{"compound": "α-quartz silica", "system": "Li_{i}-C_{O} pair, charge 0, spin 1/2, about C1 symmetry, nucleus: O with 2 Si at 1.61 to 1.62 Å, 2.81 Å from the atom with the most spin", "method": "PBEsol on HSE06 geometries", "isotropic part of the ¹⁷O hyperfine tensor [MHz]": -8.86, "A_dip(¹⁷O) (A∥ = A_iso + 2A_dip) [MHz]": -4.83, "oxygen-17 quadrupole coupling constant (QCC) [MHz]": -4.88, "atomic spin population (Voronoi partitioning) [electrons]": 0.030}